DFT results

At the rev-vdW-DF2 level, H* on Mo(110) with 9.1 pre-adsorbed H* per nm² (A = 1.75 nm²) shows a shortest H–Mo bond length between adsorbate and surface of 1.91 angstrom.